DFT results

1. Ga7AlSb8 (Cm), Cd substituting for Ga (site 5 of 7), 1 in 21: r²SCAN lattice constant a 7.533 Å, lattice constant b 4.350 Å, lattice constant c 28.51 Å, mean distance from the doped site to its 4 nearest neighbours 2.760 Å, change in volume per atom 0.634 %